{"formula": "Al4GaP4As", "sg": "Cm", "case": "(010) facet, slab thickness = 5.8 Å", "xc": "PBEsol+D3", "E_vac − E_VBM [eV]": 5.54}
{"formula": "InNi3", "sg": "P6_3/mmc", "case": "(0001) facet, slab thickness = 8.3 Å", "xc": "HSE12s", "remark": "doubtful", "WF [eV]": 4.52}
{"formula": "ordered Cd0.4Zn0.6S", "sg": "C2", "case": "(100) facet, slab thickness = 17.6 Å", "xc": "PBEsol", "E_vac − E_VBM [eV]": 5.70}
{"formula": "ordered Si0.25Ge0.75C", "sg": "Cm", "case": "neutral vacant carbon site (site 4 of 4), calculated in a cell of 32 atoms", "xc": "GFN1-xTB (tight binding)", "remark": "doubtful", "calculated widest gap in the density of states around EF [eV]": 0.585}